DFT results

rev-vdW-DF2 gives the reaction CH2NH* → CHNH* + H* on Ru(10-15) a TS C···H distance (bond cleavage) of 1.41 Å, an imaginary frequency of the transition state (magnitude, rigid slab) of 652 cm-1, a Bader charge on the adsorbate in the transition state (net) of -0.60 e and a zero-point energy contribution to the forward activation barrier of -0.16 eV.